{"compound": "Ni(tmeda)Cl2/Al(C2H5)3 thermal ALD of Ni2Al3 on Al-terminated Ni2Al3(10-11)", "system": "doses: 10 Pa for 2 s then 100 Pa for 10 s, with 5 s purges, tmeda: tetramethylethylenediamine", "method": "a mean-field microkinetic model on RPBE//rev-vdW-DF2 (worse than guessing on published processes)", "remark": "this model missed its lab check; the precursor already loosens a ligand as it lands; the model has no sink for the precursor's carbon, so any that stays limits growth; the precursor may be bound too weakly, as this method favours another spin; saturation is unsure, as dense layers rebuild the surface; self-limited growth; the amount may depend on the film's assumed reach", "net per-cycle Al growth at 200 °C [atoms/nm²]": 23, "net per-cycle Ni growth at 200 °C [atoms/nm²]": 12}